DFT results

Compound	Symmetry	Functional	Remark	Formation energy [eV per atom]
Sr2AgAuP2	P-6m2	PBE	-	-0.85
WReS4	P-6m2	PBE	doubtful: it includes the strain energy of another functional's geometry	-0.60
ordered SnS0.25Se0.75	Pm	LDA	doubtful: it includes the strain energy of another functional's geometry	-0.44
La4Se3S2O2	Amm2	MACE-MPA-0 (machine-learned potential)	-	-2.24
GeSiO4	C2	PBE	-	-2.21
Sc2ZnSnO6	P-6m2	PBEsol	-	-2.45
ordered W0.5Mo0.5S1.75Se0.25	Cm	PBE+D3(BJ)	-	-0.93
lanthanum nickel gallium arsenide (La2Ni2GaAs)	Imm2	PBEsol	-	-0.80
BaSrZr2O6	Pmm2	PBEsol	doubtful: it includes the strain energy of another functional's geometry	-3.35
hafnium tantalum selenide (Hf2TaSe6)	P-3m1	PET-OMat-S (machine-learned potential)	doubtful: it includes the strain energy of another functional's geometry	-1.12
Ta4BC	P4/mcc	optB88-vdW	doubtful: it includes the strain energy of another functional's geometry	-0.37
Sc3BPb	Pm-3m	PBEsol	-	-0.57